Computed values

According to GGA-PBEsol, a (001) slab of osbornite (titanium(III) nitride) (10.6 Å film) has a density of states within about 0.2 eV of the Fermi energy of 0.429 states/eV per atom.